| crystal | space group | method | result |
|---|---|---|---|
| Mn3IrH | R-3m | r²SCAN | volumetric mass density 10.32 g/cm3; formation energy with respect to competing phases 40 meV per atom; cohesive energy (E$_{coh}$) 4.08 eV per atom; DOS(E$_F$) 0.48 per eV per atom |
| Cs$_2$TeF$_6$ | R3m, rhombohedral | r²SCAN | volumetric mass density 4.04 g/cm3; cohesive energy (E$_{coh}$) 3.59 eV per atom |